{"compound": "cubic Sc₄Os₇Ge₆", "space_group": "Im3̄m, cubic", "method": "DFT-r2SCAN", "net spin moment [μB/atom]": 0.07}
{"compound": "cubic CoBe₅", "space_group": "F4̄3m, cubic", "method": "OFR2", "net spin moment [μB/atom]": 0.00}
{"compound": "Bi4S5", "space_group": "I4/m", "method": "r2SCAN+rVV10", "net spin moment [μB/atom]": 0.00}
{"compound": "tetragonal Ba₂ZnS₂F₂", "space_group": "P4̄m2, tetragonal", "method": "DFT-HSE06", "net spin moment [μB/atom]": 0.00}
{"compound": "α-Li₃N", "method": "DFT-r2SCAN", "net spin moment [μB/atom]": 0.00}
{"compound": "hexagonal NaAu", "space_group": "P6₃/mmc, hexagonal", "method": "r2SCAN+rVV10", "net spin moment [μB/atom]": 0.00}
{"compound": "orthorhombic NiPd₃O₆", "space_group": "Pbam, orthorhombic", "method": "r2SCAN+U", "net spin moment [μB/atom]": 0.00}
{"compound": "trigonal Mg₃Si₂O₅Cl₄", "space_group": "P31m, trigonal", "method": "r2SCAN+U+rVV10", "net spin moment [μB/atom]": 0.00}
{"compound": "B2 AgCl", "method": "r2SCAN+rVV10", "net spin moment [μB/atom]": 0.00}
{"compound": "rhombohedral Mo₈BS₁₆Br₃", "space_group": "R3, rhombohedral", "method": "r2SCAN+rVV10", "net spin moment [μB/atom]": 0.00}
{"compound": "rhombohedral LiTaN₂", "space_group": "R3̄m, rhombohedral", "method": "r2SCAN+rVV10", "net spin moment [μB/atom]": 0.00}
{"compound": "orthorhombic Ta₂RuH", "space_group": "Immm, orthorhombic", "method": "rev-vdW-DF2", "net spin moment [μB/atom]": 0.00}